Calculated properties

Within PBEsol, Zr$_{2}$TiSi$_{2}$ in #127 is found to have a V/N of 17.2 Å3/atom. CoSn$_{2}$ in #140 was studied in HSE06 (remark: doubtful: it includes the strain energy of another functional's geometry), where its ΔH$_{f}$ equals 0.17 eV atom⁻¹. Within r2SCAN+D3(BJ)-ATM, Sn$_\text{Ta}$ in M'-YTaO$_{4}$ (1-in-4 replacement) is found to have a cell spin magnetic moment of 1 μ_B and a maximum site-projected spin moment of 0.284 μ_B. Within HSE06, Re substituting for In in wurtzite InP in P63mc (1 in 18) is found to have an a-axis length of 4.145 Å, a c lattice constant of 6.804 Å, a mean dopant–neighbour distance over the 4 closest atoms of 2.322 Å and a volumetric strain based on volume per atom of -1.439 %. Within LDA, Cd$_{4}$HgS$_{4}$Te (010) in #8 (d$_{slab}$ = 8.4 Å) is found to have a calculated minimum direct energy gap of 1.469 eV. Within PBEsol, MgYAl (10$\bar{1}$0) in #189 (d$_{slab}$ = 19.0 Å) is found to have a γ$_{surf}$ of 1.44 J m⁻². A neutral S vacancy (site 2 of 2) in KTiS2 in R3m (28-atom cell, from the pure elements) was studied in SevenNet-0 (machine-learned potential), where its E$_{f}$ equals 2.90 eV. Pt$_{2}$Cu$_{5}$ in #15 was studied in r²SCAN, where its a-axis length equals 11.67 Å, its lattice parameter b equals 4.458 Å, its c lattice constant equals 6.843 Å, its mass density equals 13.22 g cm⁻³, its ⟨d$_{NN}$⟩ equals 2.551 Å and its conventional unit-cell parameter β equals 92.91 °.